DFT results

Task: estimate the HSE03 result for tetragonal La4Pt4MgIn (space group P4/m) (remark: doubtful: it includes the strain energy of another functional's geometry).
Answer: energy relative to the composition-weighted average of La2Pt2In and La2Pt2Mg in their P4/mbm forms -1.386 meV per atom